First-principles data

| Formula | Symmetry | Theory | Total magnetic moment per atom [μB per atom] |
|---|---|---|---|
| Be2Ge2AsP3 | C2 | r²SCAN+rVV10 | 0.00 |